According to r²SCAN+U, Cs2TlUCl8 in P2/m has a net moment of 0.08 μB/atom.

At the r²SCAN level, Ta2MnRh9 in P4/mmm shows a net moment of 0.27 μB/atom.

At the r²SCAN level, Sr₄Ag in I4/m, No. 87 shows a net moment of 0.03 μB/atom.

According to r²SCAN, Y₂Ni₁₅Ga₂ in R3̄m, No. 166 has a net moment of 0.32 μB/atom.

According to r²SCAN, Ag₄Cu₂F₉ in C2/c, No. 15 has a net moment of 0.20 μB/atom.

According to r²SCAN, ZrCo6Al5 in Cmmm has a net moment of 0.00 μB/atom.

According to r²SCAN+U+rVV10, Rb₃WCl₇ in P4/mbm, No. 127 has a net moment of 0.00 μB/atom.

At the r²SCAN level, Ti₄CoGa₃ in Pmm2, No. 25 shows a net moment of 0.00 μB/atom.